Simulation summary

crystal  space group  theory  calculated minimum direct band gap [eV]
ordered In0.5Ga0.5F2  Cmcm  HSE  4.13